Simulation summary

- Y3Pd2Al9 (Immm): r2SCAN reflectance (450 nm) 56 %, reflectance (550 nm) 59 %, reflectance (633 nm) 58 %, reflectance (650 nm) 58 %
- Ba2Pt6GaAl (R-3m): r2SCAN reflectance (450 nm) 52 %, reflectance (550 nm) 51 %, reflectance (633 nm) 53 %, reflectance (650 nm) 53 %